Formula  Symmetry  Case  Theory  Defect formation enthalpy ΔHf [eV]
Zn3GaO4  I-42m  neutral Ga-on-Zn antisite (site 2 of 2), 32-atom cell, from the pure elements  r²SCAN+D4  1.4
RhPt3Al4  R3  neutral Al vacancy (next to 6 Al, 6 Pt and 1 Rh), 32-atom cell, from the pure elements  DFT (PBEsol)  3.1
Ba2AgSbO6  I4/m  neutral Sb vacancy, 50-atom cell, from the pure elements  DFT (PBEsol)  9.7
InAlSe3  Cmc21, no. 36  neutral In_{Al} center, supercell size: 30 atoms, reference: pure elements  SevenNet-l3i5+D3(BJ) (machine-learned potential)  0.9